{"compound": "In4Bi3SbS8", "space_group": "R-3m, No. 166", "method": "r²SCAN", "remark": "doubtful: the cell and its end members may not have kept one structure", "E_mix (ref. InBiS2 and InSbS2, both R-3m) [meV/atom]": -0.972}